Computed values

Calculations on S-site F in monoclinic TbHo$_{3}$S$_{6}$ (space group P2$_{1}$/m) (Wyckoff position 2e at (0.81, 0.25, 0.25)) with r²SCAN with HSE06 band edges (remark: 4f levels left out) yield a transition level above valence band (+1/0) of 1.86 eV and a transition level below conduction band (+1/0) of 0.04 eV.
With hybrid DFT (HSE06), we obtain for the complex formed by P on a lattice site and In on a lattice site in alpha-Ge a net spin moment (charge 0) of 0 μB.
Calculations on a (0 1 1) slab of monoclinic HgC$_{4}$N$_{3}$H$_{5}$Cl$_{2}$ (space group P2$_{1}$/m) (top layer a half-occupied layer of Hg, then H) with r²SCAN+rVV10 yield an outer atoms move out from slab middle (Hg) of -0.21 Å.
With DFT (r2SCAN), we obtain for the (10-14) surface of SrCu4As2 (space group R-3m) (ending in Cu over Cu and SrAs2) a surface energy of 0.74 J/m2.
Calculations on a configurationally random alloy of Ca$_{1.8}$Ba$_{0.2}$CuO$_{3}$ (space group Immm) with DFT (r2SCAN) yield a mean nearest neighbour distances (Ba–O) of 2.62 Å and a mean nearest neighbour distances (Ca–O) of 2.47 Å.
With hybrid DFT (HSE06), we obtain for a (1 0 0) slab of cubic ordered In$_{0.25}$Al$_{0.75}$As (space group P$\bar{4}$3m) (top layer In (out of InAl), then 2 As, from the bulk band edges) an electron affinity of 2.79 eV.
With DFT (r2SCAN), we obtain for a (0 0 1) slab of monoclinic Y$_{2}$PtSn (space group P2$_{1}$/m) (top layer Y, then Sn) an outer atoms move out from slab middle (Y) of -0.18 Å.
Calculations on K-site Ba in orthorhombic K$_{3}$NbSe$_{4}$ (space group Pnma) (Wyckoff position 8d at (0.06, 0.55, 0.29)) with r²SCAN+rVV10 with HSE06 band edges (remark: further charges may be stable) yield a unpaired electrons (charge +1) of 0.00 and a unpaired electrons (charge 0) of 1.